NH on the mixed aluminum/cobalt-terminated CoAl (110) surface
functional: r2SCAN+rVV10//rev-vdW-DF2
remark: the same calculation in rev-vdW-DF2 missed its lab check; the slab's lower magnetic state isn't used
formation energy (against NH3(g) and H2(g)): -0.53 eV

CH3CH(CH2)OH adsorbed on W(110)
functional: optB88-vdW//rev-vdW-DF2
remark: the same calculation in rev-vdW-DF2 missed its lab check
formation energy (against CH4(g), H2O(g) and H2(g)): 1.26 eV